amorphous SiO2 with 4.1 OH per nm², C atom (in C4H11O2Si; bonded to 2 H, C and Si) of the adsorbed product of the step O-Si(nPr)(OMe)2* + H2O → O-Si(nPr)(OH)(OMe)* + MeOH (earlier: Si(nPr)(OMe)3 binds at O-H and loses OMe as MeOH), coverage 0.69 per nm² / r²SCAN+rVV10 (remark: one small patch, and a learned potential made the glass; the surface is metastable, as it has a lower form; the product may have lower forms) / shortest bond length C-H 1.09 Å / longest bond length C-H 1.10 Å / bond length C-C 1.54 Å / bond length C-Si 1.84 Å / height above the adsorbate-free surface's top heavy atom 0.8 Å